Simulation summary

According to sX-LDA, ZnSe [P63/mmc] has a calculated smallest direct gap of 0.850 eV. In the lab, ZnSe (zincblende, F-43m) shows a band gap of 2.7 eV (298 K).
According to vdW-DF-cx, FePSe [P21/c] has a calculated smallest direct gap of 0.656 eV.
According to HSE06 hybrid DFT, TiGeO4 [I41/amd] (lattice fixed to that of ZrGeO4) has a calculated smallest direct gap of 3.997 eV and a hole mass (harmonic mean over directions) of 2.489 m_e.
According to HSE06 hybrid DFT, HfCa3Sr3O8 [C2/m] (uniaxial strain ε = -1% along [001]) has a calculated smallest direct gap of 5.530 eV, an energy relative to the unstrained cell of 0.861 meV/atom and a uniaxial stress, positive in tension of -1.582 GPa.
At the HSE06+D3(BJ) level, C7H9NO2Se [P1] shows a calculated smallest direct gap of 5.157 eV.
According to HSE06 hybrid DFT, Cd3MgS2Te2 [Pmm2] (-0.8% biaxial strain in the (100) plane) has a calculated smallest direct gap of 1.665 eV.
According to HSE06 hybrid DFT, GaLuF6 [R-3] has a calculated smallest direct gap of 8.776 eV.
At the SCAN0 level, C8H12N4 [P-1] (uniaxial strain ε = +2.4% along [001]) shows a calculated smallest direct gap of 5.997 eV.
According to HSE06+D3(BJ), Zr2HfS3Se3 [R3] has a calculated smallest direct gap of 2.089 eV.
According to HSE06@PBE, MgAg2C2O6 [R-3] (lattice fixed to that of Na2MgC2O6) has a calculated smallest direct gap of 3.599 eV.
At the DFT (PBEsol) level, Ga2Sr3As4 [C2/c] (+1.6% (100) biaxial strain, out-of-plane dimension fixed) shows a calculated smallest direct gap of 0.700 eV.
According to TASK, ZrAl4GeO10 [Amm2] has a calculated smallest direct gap of 5.677 eV.
According to HSE06+D3, LuYCl2Br4 [C2] ((001) biaxial strain, ε = -0.75%) has a calculated smallest direct gap of 5.382 eV, an energy relative to the unstrained cell of 0.453 meV/atom and a mean in-plane stress, positive in tension of -0.304 GPa.
According to M06-2X, rock salt SnTe [Fm-3m] (+1.5% [111] uniaxial strain, lateral dimensions fixed) has a calculated smallest direct gap of 2.297 eV and a median energy of the optical transitions of 3.794 eV. Experiment gives unstrained SnTe (NaCl type, Fm-3m) a band gap of 0.3 eV.
According to optB88-vdW, Ga2STe2 [Imm2] ((100) biaxial strain, ε = -0.75%) has a calculated smallest direct gap of 1.488 eV.
According to r²SCAN+rVV10, C7H5Br2NO2 [P-1] (+2% [010] uniaxial strain, lateral dimensions fixed) has a calculated smallest direct gap of 2.948 eV.
According to HSE12s, ZrSrSe3 [Pnma] (uniaxial strain ε = -0.5% along [001]) has a calculated smallest direct gap of 0.880 eV.
At the TPSSh level, C14H12O8S4 [P-1] shows a calculated smallest direct gap of 1.616 eV.
At the GW (G0W0@r²SCAN) level, CSe2 [P42/mnm] shows a calculated smallest direct gap of 4.210 eV.
According to DFT-LDA, SrTaH7 [P21/m] (at 9 GPa) has a calculated smallest direct gap of 1.037 eV.
At the mTASK level, SnIrTiLi [F-43m] shows a calculated smallest direct gap of 2.037 eV.
At the HSE06+D3 level, PtTiS4 [P-3m1] shows a calculated smallest direct gap of 1.226 eV.
At the HSE06+D3 level, C2Cl2FNS [P212121] (+3.6% (001) biaxial strain, out-of-plane dimension fixed) shows a calculated smallest direct gap of 5.273 eV, an energy relative to the unstrained cell of 0.706 meV/atom and a mean in-plane stress, positive in tension of 0.359 GPa.
According to HSE06+D3(BJ), C28H16S2 [P21/c] (at 1.5 GPa) has a calculated smallest direct gap of 2.754 eV.